| formula | case | theory | remark | quadrupole coupling C_Q of ¹⁷O [MHz] | field-gradient asymmetry η |
|---|---|---|---|---|---|
| amorphous gallium zinc oxide with an atomic Ga:Zn ratio of 2:1 | O atom (bonded to 2 Ga and 1 Zn at 1.85 to 1.90 Å) (the higher in coupling of 2 such), sample 3, generated by quenching, no defect introduced | r2SCAN | such values missed their lab check; a learned potential made the glass | 5.74 | 0.15 |
| amorphous In-Ga-Zn-O (In:Ga:Zn = 2:3:1) | O atom (bonded to 1 In, 1 Ga and 1 Zn; 2.73 Å from the defect) at an O vacancy (charge +2; the missing O was bonded to 2 In and 1 Ga; nearest metals In at 1.7 Å, Ga at 2.1 Å, In at 2.5 Å, Ga at 2.8 Å and Zn at 3.0 Å) | r2SCAN | such values missed their lab check; a learned potential made the glass; includes a lasting rearrangement of the glass | 6.00 | 0.60 |